First-principles data

According to r2SCAN+D3(BJ), the point defect S_Se (site 2 of 4) in Pt3TaSe8 [P-3m1] (site fraction 1/24) has a mean density of states in a window of roughly ±0.4 eV centred on EF of 0.222 states/eV per atom.
At the mBEEF level, Ca3MgPd8 [R3m] shows a mean density of states in a window of roughly ±0.4 eV centred on EF of 0.566 states/eV per atom.
At the PBEsol level, Ru substituting for Ti in Ti2NbVO8 [Immm] (1 in 8) shows a mean density of states in a window of roughly ±0.4 eV centred on EF of 0.317 states/eV per atom, a spin polarization near EF of 72.06 %, a total spin magnetic moment of the cell of 5.984 μ_B and a maximum local spin moment of 1.150 μ_B.
According to r2SCAN+rVV10, the point defect O_i^{×} in Sn7Nb10 [P-31m] (34-atom supercell) has a mean density of states in a window of roughly ±0.4 eV centred on EF of 0.602 states/eV per atom.
According to HSE06, RhLaMgSi2 [I-4m2] has a mean density of states in a window of roughly ±0.4 eV centred on EF of 0.334 states/eV per atom.
At the HSE06 level, ZnSc4N3 [P63/mmc] shows a mean density of states in a window of roughly ±0.4 eV centred on EF of 0.270 states/eV per atom.
At the HSE06 level, the point defect Sn_Zn (5-fold site) in Ga4Zn3PdSr2 [C222] (site fraction 1/9) shows a mean density of states in a window of roughly ±0.4 eV centred on EF of 0.368 states/eV per atom.
At the HISS level, the point defect Ga_B in Pt3B [P2221] (site fraction 1/8) shows a mean density of states in a window of roughly ±0.4 eV centred on EF of 0.341 states/eV per atom.